Calculations on an O atom (neighbours Ga at 1.81 Å (which has 4 O), Zn at 1.94 Å (5 O), Zn at 1.99 Å (3 O); 2.85 Å from the defect) at an O vacancy (charge 0; the missing O was bonded to 1 In, 1 Ga and 1 Zn; nearest metals In at 1.7 Å, Zn at 2.0 Å, Ga at 2.1 Å, Zn at 2.8 Å and Ga at 3.1 Å) in non-crystalline InGaZnO4 formed by cooling at 3 kelvin per picosecond (broadened by 1 eV, energy scale aligned to the experimental peak of ZnO) with r2SCAN with half a core hole (remark: such values missed their lab check; a learned potential made the glass; it may ionize in a larger cell) yield an O K-edge absorption threshold (taken at a cross-section of 0.25 Mb) of 531.57 eV, an O K-edge XAS intensity-weighted average energy (IWAE, 528–548 eV) of 538.88 eV, an E_peak (O K-edge XAS, peak 1 of 3) of 535.6 eV, an O K-edge absorption peak energy (2nd of 3 peaks) of 540.2 eV and an O K-edge XANES peak position (peak 3 of 3) of 542.3 eV.
With LAK with a full core hole on r2SCAN geometries, we obtain for an O atom (neighbours Ga at 1.91 Å (which has 5 O), Zn at 2.07 Å (4 O), Zn at 2.08 Å (5 O), In at 2.31 Å (6 O), In at 2.43 Å (6 O)) in amorphous oxide with a metal composition of In:Ga:Zn = 2:1:3 (defect-free melt-quenched model 6, after rearrangement to a lower-energy configuration, 1 eV broadening, energies calibrated against the measured peak of ZnO) (remark: such values missed their lab check; a learned potential made the glass) an O K-edge absorption threshold (taken at a cross-section of 0.25 Mb) of 531.78 eV, an O K-edge XAS intensity-weighted average energy (IWAE, 528–548 eV) of 538.83 eV, an E_peak (O K-edge XAS, peak 1 of 4) of 533.2 eV, an O K-edge absorption peak energy (2nd of 4 peaks) of 536.1 eV, an O K-edge XANES peak position (peak 3 of 4) of 538.1 eV and an O K-edge NEXAFS peak position (4th of 4) of 541.1 eV.
With r2SCAN with a full core hole, we obtain for an O atom (neighbours Ga at 1.84 Å (which has 4 O), Ga at 1.90 Å (5 O), In at 2.15 Å (5 O)) in amorphous In-Ga oxide (In:Ga = 1:5) (defect-free, quenched sample 8, 1 eV broadening, energy scale calibrated to ZnO's measured peak) (remark: such values missed their lab check; a learned potential made the glass) an O K-edge absorption threshold (taken at a cross-section of 0.25 Mb) of 532.11 eV, an O K-edge XAS intensity-weighted average energy (IWAE, 528–548 eV) of 539.11 eV, an E_peak (O K-edge XAS, peak 1 of 4) of 534.2 eV, an O K-edge absorption peak energy (2nd of 4 peaks) of 537.0 eV, an O K-edge XANES peak position (peak 3 of 4) of 540.9 eV and an O K-edge NEXAFS peak position (4th of 4) of 544.5 eV.
With r2SCAN with half a core hole, we obtain for an O atom (neighbours Ga at 1.92 Å (which has 4 O), In at 2.05 Å (5 O), In at 2.14 Å (6 O)) in amorphous indium-gallium oxide (1:2 In:Ga) (pristine, quenched model 2, 1 eV broadening, energies calibrated against the measured ZnO peak) (remark: such values missed their lab check; a learned potential made the glass) an O K-edge absorption threshold (taken at a cross-section of 0.25 Mb) of 531.43 eV, an O K-edge XAS intensity-weighted average energy (IWAE, 528–548 eV) of 538.86 eV, an E_peak (O K-edge XAS, peak 1 of 4) of 534.3 eV, an O K-edge absorption peak energy (2nd of 4 peaks) of 536.7 eV, an O K-edge XANES peak position (peak 3 of 4) of 539.4 eV and an O K-edge NEXAFS peak position (4th of 4) of 544.4 eV.
With r2SCAN with half a core hole, we obtain for an O atom (neighbours Ga at 1.84 Å (which has 4 O), Zn at 1.94 Å (4 O), Zn at 2.08 Å (5 O), Zn at 2.32 Å (5 O)) in amorphous gallium-zinc oxide (1:5 Ga:Zn) (pristine, quenched model 3, 1 eV broadening, energies calibrated against the measured ZnO peak) (remark: such values missed their lab check; a learned potential made the glass) an O K-edge absorption threshold (taken at a cross-section of 0.25 Mb) of 531.95 eV, an O K-edge XAS intensity-weighted average energy (IWAE, 528–548 eV) of 538.79 eV, an E_peak (O K-edge XAS, peak 1 of 2) of 534.5 eV and an O K-edge absorption peak energy (2nd of 2 peaks) of 539.0 eV.
Calculations on an O atom (neighbours Zn at 1.89 Å (which has 4 O), In at 2.16 Å (6 O), In at 2.21 Å (6 O)) in amorphous indium-zinc oxide (2:1 In:Zn) (pristine, quenched model 6, 1 eV broadening, energies calibrated against the measured ZnO peak) with LAK with a full core hole on r2SCAN geometries (remark: such values missed their lab check; a learned potential made the glass) yield an O K-edge absorption threshold (taken at a cross-section of 0.25 Mb) of 530.92 eV, an O K-edge XAS intensity-weighted average energy (IWAE, 528–548 eV) of 538.37 eV, an E_peak (O K-edge XAS, peak 1 of 3) of 532.8 eV, an O K-edge absorption peak energy (2nd of 3 peaks) of 537.3 eV and an O K-edge XANES peak position (peak 3 of 3) of 541.6 eV.
With r2SCAN with half a core hole, we obtain for an O atom (of a hydroxyl; neighbours Zn at 2.00 Å (which has 4 O), In at 2.17 Å (6 O), In at 2.24 Å (6 O); H at 1.020 Å; 1.02 Å from the defect) at interstitial H (charge +1; as a hydroxyl; nearest metals Zn at 2.3 Å, Zn at 2.4 Å, In at 2.4 Å, Zn at 2.4 Å and In at 2.8 Å) in amorphous indium-zinc oxide (1:2 In:Zn) (broadened by 1 eV, energy scale aligned to the experimental peak of ZnO) (remark: such values missed their lab check; a learned potential made the glass) an O K-edge absorption threshold (taken at a cross-section of 0.25 Mb) of 533.19 eV, an O K-edge XAS intensity-weighted average energy (IWAE, 528–548 eV) of 540.17 eV, an E_peak (O K-edge XAS, peak 1 of 2) of 534.8 eV and an O K-edge absorption peak energy (2nd of 2 peaks) of 540.8 eV.
With r2SCAN with a full core hole, we obtain for an O atom (neighbours Ga at 1.83 Å (which has 4 O), Ga at 1.87 Å (4 O), Ga at 2.02 Å (6 O); 3.39 Å from the defect) at an O vacancy (charge +2; the missing O was bonded to 1 In and 2 Ga; nearest metals Ga at 2.6 Å, In at 2.7 Å, Ga at 3.1 Å, Ga at 3.3 Å and Zn at 3.4 Å) in amorphous In-Ga-Zn oxide (In:Ga:Zn = 1:4:1) (1 eV broadening, energy scale calibrated to ZnO's measured peak) (remark: such values missed their lab check; a learned potential made the glass; includes a lasting rearrangement of the glass) an O K-edge absorption threshold (taken at a cross-section of 0.25 Mb) of 532.95 eV, an O K-edge XAS intensity-weighted average energy (IWAE, 528–548 eV) of 538.84 eV, an E_peak (O K-edge XAS, peak 1 of 2) of 535.3 eV and an O K-edge absorption peak energy (2nd of 2 peaks) of 539.3 eV.
With r2SCAN with a full core hole, we obtain for the mean spectrum of 8 random O atoms in amorphous Ga-Zn oxide (Ga:Zn = 2:1) (defect-free, quenched sample 2, 1 eV broadening, energy scale calibrated to ZnO's measured peak) (remark: such values missed their lab check; a learned potential made the glass) an O K-edge absorption threshold (taken at a cross-section of 0.25 Mb) of 532.47 eV, an O K-edge XAS intensity-weighted average energy (IWAE, 528–548 eV) of 538.69 eV and an O K-edge XAS peak position (only peak) of 535.0 eV.
Calculations on an O atom (neighbours In at 2.16 Å (which has 6 O), In at 2.16 Å (5 O), In at 2.18 Å (5 O), In at 2.24 Å (6 O)) in amorphous oxide with a metal composition of In:Ga:Zn = 3:2:1 (pristine, quenched model 7, 1 eV broadening, energies calibrated against the measured ZnO peak) with r2SCAN with half a core hole (remark: such values missed their lab check; a learned potential made the glass) yield an O K-edge absorption threshold (taken at a cross-section of 0.25 Mb) of 531.79 eV, an O K-edge XAS intensity-weighted average energy (IWAE, 528–548 eV) of 538.12 eV, an E_peak (O K-edge XAS, peak 1 of 3) of 533.5 eV, an O K-edge absorption peak energy (2nd of 3 peaks) of 537.3 eV and an O K-edge XANES peak position (peak 3 of 3) of 538.6 eV.
Calculations on an O atom (of a hydroxyl; neighbours Ga at 1.90 Å (which has 5 O), In at 2.08 Å (5 O); H at 0.966 Å; 0.97 Å from the defect) at interstitial H (charge +1; as a hydroxyl; nearest metals In at 2.5 Å, Ga at 2.5 Å, Ga at 2.7 Å, Ga at 3.1 Å and Ga at 3.1 Å) in amorphous In-Ga oxide (In:Ga = 1:1) (1 eV broadening, energy scale calibrated to ZnO's measured peak) with r2SCAN with a full core hole (remark: such values missed their lab check; a learned potential made the glass; includes a lasting rearrangement of the glass) yield an O K-edge absorption threshold (taken at a cross-section of 0.25 Mb) of 533.74 eV, an O K-edge XAS intensity-weighted average energy (IWAE, 528–548 eV) of 539.53 eV, an E_peak (O K-edge XAS, peak 1 of 2) of 536.2 eV and an O K-edge absorption peak energy (2nd of 2 peaks) of 547.3 eV.
Calculations on an O atom (neighbours Ga at 1.81 Å (which has 5 O), Ga at 1.83 Å (5 O), In at 2.09 Å (6 O)) in amorphous oxide with a metal composition of In:Ga:Zn = 2:3:1 (pristine, quenched model 6, 1 eV broadening, energies calibrated against the measured ZnO peak) with r2SCAN with a full core hole (remark: such values missed their lab check; a learned potential made the glass) yield an O K-edge absorption threshold (taken at a cross-section of 0.25 Mb) of 532.35 eV, an O K-edge XAS intensity-weighted average energy (IWAE, 528–548 eV) of 539.32 eV, an E_peak (O K-edge XAS, peak 1 of 3) of 534.1 eV, an O K-edge absorption peak energy (2nd of 3 peaks) of 539.2 eV and an O K-edge XANES peak position (peak 3 of 3) of 541.8 eV.
With LAK with a full core hole on r2SCAN geometries, we obtain for an O atom (neighbours In at 2.04 Å (which has 4 O), In at 2.12 Å (5 O), In at 2.21 Å (6 O), In at 2.35 Å (6 O)) in amorphous In-Ga-Zn oxide (In:Ga:Zn = 2:1:1) (defect-free, quenched sample 6, 1 eV broadening, energy scale calibrated to ZnO's measured peak) (remark: such values missed their lab check; a learned potential made the glass) an O K-edge absorption threshold (taken at a cross-section of 0.25 Mb) of 531.43 eV, an O K-edge XAS intensity-weighted average energy (IWAE, 528–548 eV) of 538.32 eV, an E_peak (O K-edge XAS, peak 1 of 2) of 533.8 eV and an O K-edge absorption peak energy (2nd of 2 peaks) of 537.7 eV.
Calculations on the mean spectrum of 8 random O atoms in amorphous Ga2O3 (pristine, quenched model 5, 1 eV broadening, energies calibrated against the measured ZnO peak) with LAK with a full core hole on r2SCAN geometries (remark: such values missed their lab check; a learned potential made the glass) yield an O K-edge absorption threshold (taken at a cross-section of 0.25 Mb) of 532.47 eV, an O K-edge XAS intensity-weighted average energy (IWAE, 528–548 eV) of 538.95 eV and an O K-edge XAS peak position (only peak) of 534.6 eV.
With LAK with a full core hole on r2SCAN geometries, we obtain for an O atom (neighbours Zn at 2.03 Å (which has 5 O), In at 2.15 Å (5 O), In at 2.16 Å (6 O), In at 2.21 Å (5 O)) in amorphous oxide with a metal composition of In:Ga:Zn = 5:1:6 (pristine, quenched model 5, 1 eV broadening, energies calibrated against the measured ZnO peak) (remark: such values missed their lab check; a learned potential made the glass) an O K-edge absorption threshold (taken at a cross-section of 0.25 Mb) of 531.29 eV, an O K-edge XAS intensity-weighted average energy (IWAE, 528–548 eV) of 538.40 eV, an E_peak (O K-edge XAS, peak 1 of 4) of 533.3 eV, an O K-edge absorption peak energy (2nd of 4 peaks) of 537.2 eV, an O K-edge XANES peak position (peak 3 of 4) of 539.9 eV and an O K-edge NEXAFS peak position (4th of 4) of 544.5 eV.